Task: estimate the r2SCAN meta-GGA result for hexagonal Ti3Co2Ga3 (P-62m).
Answer: formation energy -0.48 eV per atom

Task: estimate the r2SCAN+rVV10 result for monoclinic C8H16N2O6 (P21/c).
Answer: formation energy -0.50 eV per atom

Task: estimate the r2SCAN meta-GGA result for rhombohedral Y3Pt8Au (R3m).
Answer: formation energy -1.02 eV per atom

Task: estimate the r2SCAN meta-GGA result for orthorhombic Ti14TaNb (Amm2).
Answer: formation energy 0.07 eV per atom

Task: estimate the r2SCAN meta-GGA result for orthorhombic Ti5VN3 (Cmmm).
Answer: formation energy -1.38 eV per atom

Task: estimate the r2SCAN+rVV10 result for Rb2LiPuBr6 (P21/c).
Answer: formation energy -1.94 eV per atom

Task: estimate the r2SCAN meta-GGA result for rhombohedral LaZrZn17 (R3m).
Answer: formation energy -0.23 eV per atom

Task: estimate the r2SCAN meta-GGA result for monoclinic Ca2Rh3Al9 (C2/c).
Answer: formation energy -0.75 eV per atom

Q: What does r2SCAN+U give for orthorhombic BiCu2O2(AsO4) (Pnma)?
A: The formation energy is -1.24 eV per atom.

Q: What does r2SCAN meta-GGA give for Ni4CuN (C2/c)?
A: The formation energy is 0.04 eV per atom.

Task: estimate the r2SCAN+rVV10 result for RbC6HO4Cl2·2H2O (P21/c).
Answer: formation energy -0.82 eV per atom

Task: estimate the r2SCAN meta-GGA result for orthorhombic Ni2PdGe2 (Immm).
Answer: formation energy -0.26 eV per atom